Simulation summary

[r2SCAN with spin–orbit coupling] GaAl2As3 (Cc), holes: peak thermoelectric power factor per relaxation time at room temperature for a thermopower magnitude of 100 μV/K or more = 8.4 ×10¹⁰ W/(m K² s), peak thermoelectric power factor per relaxation time at 600 K for a thermopower magnitude of 100 μV/K or more = 34 ×10¹⁰ W/(m K² s)
[r2SCAN with spin–orbit coupling] tin(IV) selenite (P2₁/c), electrons: maximum power factor divided by relaxation time at room temperature = 9.6 ×10¹⁰ W/(m K² s), maximum power factor divided by relaxation time at 600 K = 23 ×10¹⁰ W/(m K² s), maximum power factor divided by relaxation time at 900 K = 33 ×10¹⁰ W/(m K² s)
[HSE06 with spin–orbit coupling] CaYCuTe2Se (Cmcm), holes: maximum power factor divided by relaxation time at room temperature = 4.5 ×10¹⁰ W/(m K² s), maximum power factor divided by relaxation time at 600 K = 14 ×10¹⁰ W/(m K² s), maximum power factor divided by relaxation time at 900 K = 25 ×10¹⁰ W/(m K² s)
[HSE06 with spin–orbit coupling] bismuth telluride (C2/m), holes: maximum power factor divided by relaxation time at room temperature = 13 ×10¹⁰ W/(m K² s), maximum power factor divided by relaxation time at 600 K = 31 ×10¹⁰ W/(m K² s), maximum power factor divided by relaxation time at 900 K = 44 ×10¹⁰ W/(m K² s)
[r2SCAN with spin–orbit coupling] Hg₃TeS₂ (Cc), holes (remark: The undoped crystal's own electrons and holes change the coefficient by 10 μV/K or more up to 10¹⁹ per cm³ at 300 K, up to 10²⁰ at 600 K and up to 10²⁰ at 900 K, and the second set's often at heavier doping and lower temperature too. Those values, of which some even have their sign reversed, hang on the gap, and on giving electrons and holes the same relaxation time. r2SCAN usually makes a gap too narrow): peak thermoelectric power factor per relaxation time at room temperature for a thermopower magnitude of 100 μV/K or more = 5.8 ×10¹⁰ W/(m K² s)
[r2SCAN with spin–orbit coupling] ilmenite-type magnesium metagermanate, electrons: maximum power factor divided by relaxation time at room temperature = 2.5 ×10¹⁰ W/(m K² s), maximum power factor divided by relaxation time at 600 K = 6.9 ×10¹⁰ W/(m K² s), maximum power factor divided by relaxation time at 900 K = 12 ×10¹⁰ W/(m K² s)
[r2SCAN with spin–orbit coupling] Hf2N2S (Immm), holes: maximum power factor divided by relaxation time at room temperature = 7.4 ×10¹⁰ W/(m K² s), maximum power factor divided by relaxation time at 600 K = 18 ×10¹⁰ W/(m K² s), maximum power factor divided by relaxation time at 900 K = 27 ×10¹⁰ W/(m K² s)
[HSE06 with spin–orbit coupling] BaY₂MgO₅ (Immm), electrons: maximum power factor divided by relaxation time at room temperature = 3.7 ×10¹⁰ W/(m K² s), maximum power factor divided by relaxation time at 600 K = 10 ×10¹⁰ W/(m K² s), maximum power factor divided by relaxation time at 900 K = 19 ×10¹⁰ W/(m K² s)